ZnGa₄Se₅ (P3̄m1, trigonal)
functional: r2SCAN meta-GGA
calculated min. direct gap: 1.35 eV
calculated electronic band gap Eg with SOC included: 1.33 eV

Li₂Bi₂Nb₂O₉ (P3̄c1, trigonal)
functional: HSE06 hybrid DFT
calculated min. direct gap: 4.38 eV
calculated electronic band gap Eg with SOC included: 3.98 eV
volumetric mass density: 5.60 g cm⁻³
decomposition energy (negative if stable): 92 meV atom⁻¹